DFT results

compound  system  theory  remark  result
reaction Al(CH3CH(CH2)CH3)* → Al* + CH3CH(CH2)CH3* on Al/Sc-terminated Al3Sc(111) precovered with 13.8 Al per nm²  1.16 nm² surface supercell  RPBE//rev-vdW-DF2  -  energy barrier for the surface reaction from the adsorbed initial state 0.96 eV; reverse activation barrier from the separately adsorbed products 0.33 eV; change in transition-state energy from the clean surface, with both energies relative to the gas -0.15 eV
OH-terminated m-HfO2(-111) (terminal OH: 2.3 nm⁻², bridging OH: 2.3 nm⁻²)  surface Hf atom (bonded to 6 O, and to O of the adsorbate; 1.8 Å below the adsorbate-free surface's top heavy atom; one of 2 alike) beside reacted EtCOOH (split into C3H5O2 (on Hf) and H (on O)), areal coverage of 0.76 per square nanometer  PBEsol ΔSCF on r2SCAN+rVV10 geometries  its lab check passed, but had no case like this; its calibration, in a metal, may not carry over; other products may be lower; less sure for a transition metal in a compound  hafnium 4f7/2 ionisation energy referred to the adsorbate-free surface's vacuum level after calibration against a single measured line 21.08 eV